Calculated properties

KNbO3 (Amm2) by HSE06 hybrid DFT -> net magnetic moment μ 0.00 Bohr magnetons per atom
monoclinic Na₂Pb₃Br₈ (C2/m) by r2SCAN+rVV10 -> net magnetic moment μ 0.00 Bohr magnetons per atom
tetragonal FeAlSn (I4mm) by r2SCAN meta-GGA -> net magnetic moment μ 0.00 Bohr magnetons per atom
low-pressure magnesium boron nitride by r2SCAN0 -> net magnetic moment μ 0.00 Bohr magnetons per atom
Fe53As (R32) by r2SCAN meta-GGA -> net magnetic moment μ 2.70 Bohr magnetons per atom
AgCuCdSiTe4 (I-4) by r2SCAN+rVV10 -> net magnetic moment μ 0.00 Bohr magnetons per atom
MgHgF4 (P21/c) by r2SCAN+rVV10 -> net magnetic moment μ 0.00 Bohr magnetons per atom
tetragonal CoIr₃ (I4/mmm) by r2SCAN meta-GGA -> net magnetic moment μ 0.66 Bohr magnetons per atom